DFT results

amorphous HfO2 with 6.7 F per nm², surface F atom (bonded to Hf; accepting an H bond from Br; 1.5 Å below the adsorbate-free surface's top heavy atom) beside intact adsorbed HBr, coverage 0.84 per nm² by r²SCAN on r²SCAN+rVV10 geometries (remark: one small patch, and a learned potential made the glass; the surface is metastable, as it has a lower form; at best metastable, as a reacted form is lower; a bond of the surface opens) → ground-state Bader charge of F -0.73 e, Bader charge of F with the core hole (hole charge included) 0.01 e